PBEsol run on Ta3CN2 (space group Amm2, orthorhombic), (001)-plane biaxial strain: -2.4% finished: longest C–X distance (X = first-shell neighbor) = 2.140 angstrom, strain perpendicular to the (001) plane = 1.878 %
r2SCAN run on W2Ta2CN3 (space group Imm2, orthorhombic), uniaxial [100] strain of +2.4% finished: longest C–X distance (X = first-shell neighbor) = 2.236 angstrom, average Poisson strain = -0.458 %
PBEsol run on monoclinic Nb6C5, (001)-plane biaxial strain: +2.4% finished: longest C–X distance (X = first-shell neighbor) = 2.285 angstrom, strain perpendicular to the (001) plane = -1.557 %
PBE run on Ta2NbCN2 (space group Imm2), +1% biaxial strain in the (001) plane finished: longest C–X distance (X = first-shell neighbor) = 2.211 angstrom, strain perpendicular to the (001) plane = -0.721 %
PBEsol run on AlTi4SiC2 (space group Pm, monoclinic), under 20 GPa pressure finished: longest C–X distance (X = first-shell neighbor) = 2.046 angstrom, ΔV/V = -9.855 %
PBE run on SnZnCSe (space group I2_12_12_1, orthorhombic), uniaxial [010] strain of -0.75% finished: longest C–X distance (X = first-shell neighbor) = 2.182 angstrom, average Poisson strain = 0.280 %
PBE run on SiCO4 (space group C222_1, orthorhombic), under 15 GPa pressure finished: longest C–X distance (X = first-shell neighbor) = 1.383 angstrom, ΔV/V = -16.69 %
PBEsol run on GeV3C3Sn (space group Pmm2, orthorhombic) finished: longest C–X distance (X = first-shell neighbor) = 2.145 angstrom
r2SCAN run on SiC (space group Pmm2, orthorhombic), (010)-plane biaxial strain: +2.4% finished: longest C–X distance (X = first-shell neighbor) = 1.915 angstrom, strain perpendicular to the (010) plane = -1.390 %
PBE run on Mo2Nb2CN3 (space group P2/m, monoclinic), uniaxial [010] strain of -2% finished: longest C–X distance (X = first-shell neighbor) = 2.210 angstrom, average Poisson strain = 0.507 %
LDA run on ZrHfCN (space group Cm, monoclinic), uniaxial [100] strain of -0.8% finished: longest C–X distance (X = first-shell neighbor) = 2.281 angstrom, average Poisson strain = 0.191 %
PBE run on Ti4CN3 (space group Cmmm, orthorhombic), (100)-plane biaxial strain: +1% finished: longest C–X distance (X = first-shell neighbor) = 2.131 angstrom, strain perpendicular to the (100) plane = -0.526 %
PBE run on Sn2Si4C5Ge (space group Pm, monoclinic), uniaxial [100] strain of -0.5% finished: longest C–X distance (X = first-shell neighbor) = 2.215 angstrom, average Poisson strain = 0.090 %
PBE run on Si2CN4 (space group Aea2, orthorhombic) finished: longest C–X distance (X = first-shell neighbor) = 1.211 angstrom
PBEsol run on Mo6C5 (space group C2/m), +1% uniaxial strain along [100] finished: longest C–X distance (X = first-shell neighbor) = 2.199 angstrom, average Poisson strain = -0.262 %
PBEsol run on NbTaC (space group P2/m, monoclinic), (001)-plane biaxial strain: +1% finished: longest C–X distance (X = first-shell neighbor) = 2.190 angstrom, strain perpendicular to the (001) plane = -0.729 %